Calculated properties

Formula & Symmetry & Method & Optical dielectric constant (real part, 633 nm) & Optical dielectric constant (imaginary part, 633 nm) \\
\hline
Zr$_4$GaPN$_2$ & P-6m2 & r2SCAN & 3.4 & 20 \\
WPd$_9$Cu$_2$ & P4/mmm & r2SCAN & -11 & 28 \\